When ordered Ba2Sb0.25P0.75 (Amm2) is calculated with DFT (LDA) (remark: doubtful: it includes the strain energy of another functional's geometry), the mixing enthalpy with respect to I4/mmm Ba2Sb and I4/mmm Ba2P is 17.94 meV atom⁻¹.
When ordered Ba2Sb0.5P0.5 (Cmcm) is calculated with hybrid DFT (HSE06) (remark: doubtful: the cell and its end members may not have kept one structure), the mixing enthalpy with respect to I4/mmm Ba2Sb and I4/mmm Ba2P is 26.71 meV atom⁻¹.